First-principles data

Within the RPA on the spins' coupling (on r2SCAN+U's orbitals), CaMn2SnO6 (R3) is found to have an E_AFM − EFM (RPA) of -19 meV per magnetic atom.
Within the RPA on the spins' coupling (on r2SCAN+U's orbitals), LiV4O5F7 (P1) (remark: too small to rank the orders) is found to have an E_AFM − EFM (RPA) of -2 meV per magnetic atom.
BaCoSiO4 (P63) was studied in the RPA on the spins' coupling (on r2SCAN+U's orbitals) (remark: too small to rank the orders), where its E_AFM − EFM (RPA) equals -2 meV per magnetic atom.
the lithium manganese oxide Li8Mn5O10 (P1) was studied in the RPA on the spins' coupling (on r2SCAN+U's orbitals), where its E_AFM − EFM (RPA) equals -27 meV per magnetic atom.
ferrous oxide (FeO) (C2/c) was studied in the RPA on the spins' coupling (on r2SCAN+U's orbitals), where its E_AFM − EFM (RPA) equals -57 meV per magnetic atom.
Within the RPA on the spins' coupling (on r2SCAN+U's orbitals), the potassium sodium manganese fluoride K2NaMnF6 (I4/mmm) is found to have an E_AFM − EFM (RPA) of -2 meV per magnetic atom.
Within the RPA on the spins' coupling (on r2SCAN+U's orbitals), Co2Sc2O3Se2 (Immm) is found to have an E_AFM − EFM (RPA) of -50 meV per magnetic atom.
the lithium manganese titanium oxide Li2Mn3TiO8 (C2/m) was studied in the RPA on the spins' coupling (on r2SCAN+U's orbitals), where its E_AFM − EFM (RPA) equals -26 meV per magnetic atom.
scheelite-type yttrium chromate(V) was studied in the RPA on the spins' coupling (on r2SCAN+U's orbitals), where its E_AFM − EFM (RPA) equals -8 meV per magnetic atom.
the bismuth manganese iron oxide Bi4MnFe3O12 (P1) was studied in the RPA on the spins' coupling (on r2SCAN+U's orbitals), where its E_AFM − EFM (RPA) equals -140 meV per magnetic atom.
NiTiTeO6 (R3) was studied in the RPA on the spins' coupling (on r2SCAN+U's orbitals), where its E_AFM − EFM (RPA) equals 0.0 meV per magnetic atom.
nickel(II) sulfate (NiSO4) (Cmcm) was studied in the RPA on the spins' coupling (on r2SCAN+U's orbitals), where its E_AFM − EFM (RPA) equals -7 meV per magnetic atom.
Within the RPA on the spins' coupling (on r2SCAN+U's orbitals), Bi2Fe4O9 (Pbam) is found to have an E_AFM − EFM (RPA) of -191 meV per magnetic atom.
Within the RPA on the spins' coupling (on r2SCAN+U's orbitals), Mn3GeO6 (R3) is found to have an E_AFM − EFM (RPA) of -46 meV per magnetic atom.
Within the RPA on the spins' coupling (on r2SCAN+U's orbitals), Co3Al2Si3O12 (Ia-3d) (remark: too small to rank the orders) is found to have an E_AFM − EFM (RPA) of -1 meV per magnetic atom.
the rubidium manganese fluoride Rb3Mn2F7 (I4/mmm) was studied in the RPA on the spins' coupling (on r2SCAN+U's orbitals), where its E_AFM − EFM (RPA) equals -20 meV per magnetic atom and its exchange coupling J through a single anion (RPA) equals -3.9 meV.
V(BF4)2 (C2/m) was studied in the RPA on the spins' coupling (on r2SCAN+U's orbitals) (remark: too small to rank the orders), where its E_AFM − EFM (RPA) equals 0.0 meV per magnetic atom.
Within the RPA on the spins' coupling (on r2SCAN+U's orbitals), the hafnium vanadium oxide HfV3O9 (Ama2) (remark: too small to rank the orders) is found to have an E_AFM − EFM (RPA) of -1 meV per magnetic atom.
Within the RPA on the spins' coupling (on r2SCAN+U's orbitals), vanadium dioxide (VO2) (C2) (remark: too small to rank the orders) is found to have an E_AFM − EFM (RPA) of 2 meV per magnetic atom.
Ba3FeSbO7 (I4mm) was studied in the RPA on the spins' coupling (on r2SCAN+U's orbitals), where its E_AFM − EFM (RPA) equals -143 meV per magnetic atom and its exchange coupling J through a single anion (RPA) equals -35.7 meV.